First-principles data

r²SCAN predicts that amorphous indium gallium oxide (In:Ga = 1:2 in atomic ratio) with interstitial hydrogen (180-atom supercell, sample 2) (remark: a learned potential made the glass; the activation energy is too high, to judge by measurements) has a long-range E_m from the lowest-energy site in the +1 charge state of 1.15 eV.

HISS gives H_i in a-In-Si-Zn-O (In:Si:Zn = 3:1:2) (145-atom supercell, sample 5) (remark: a learned potential made the glass; the activation energy is too high, to judge by measurements on In-Ga-Zn oxides) a long-range E_m from the lowest-energy site in the +1 charge state of 1.41 eV.